{"formula": "CoPd5", "sg": "Cmmm", "case": "(100) surface, 7.6 Å film", "xc": "DFT (PBEsol)", "remark": "doubtful", "spin polarization near EF [%]": -50.92}